DFT results

Y7Cu3Te12 [P1]; DFT (r2SCAN); magnetic moment: 0.00 μB/atom
Tc3NiO8 [No. 166]; r2SCAN+U+rVV10; magnetic moment: 0.00 μB/atom
Ta2MnTe6 [No. 12]; r2SCAN+rVV10 (remark: the magnetic order is undecided); magnetic moment: 0.35 μB/atom
OsNiSb4 [No. 10]; DFT (r2SCAN) (remark: the magnetic order is undecided); magnetic moment: 0.00 μB/atom
CdAsS3 [No. 12]; r2SCAN+rVV10; magnetic moment: 0.00 μB/atom
CsPrC2O6 [No. 2]; r2SCAN+rVV10 (remark: 4f moments left out); magnetic moment: 0.00 μB/atom
ZrMo2O8 [C2/c]; DFT (r2SCAN); magnetic moment: 0.00 μB/atom
Cu2GaAlS4 [I-4]; hybrid DFT (HSE06); magnetic moment: 0.00 μB/atom
NaK3H4 [No. 221]; DFT (r2SCAN); magnetic moment: 0.00 μB/atom
InTe3 [No. 204]; DFT (r2SCAN); magnetic moment: 0.00 μB/atom
Zn2SrO3 [No. 36]; HSEsol; magnetic moment: 0.00 μB/atom
NdLaSe3 [No. 62]; r2SCAN+rVV10 (remark: 4f moments left out); magnetic moment: 0.00 μB/atom
SnHgAg2Se4 [No. 82]; r2SCAN+rVV10; magnetic moment: 0.00 μB/atom
kyawthuite (BiSbO4); r2SCAN+rVV10; magnetic moment: 0.00 μB/atom
Rh3La [No. 166]; DFT (r2SCAN); magnetic moment: 0.00 μB/atom
GaPb2Sb [I-42d]; DFT-PBEsol; magnetic moment: 0.00 μB/atom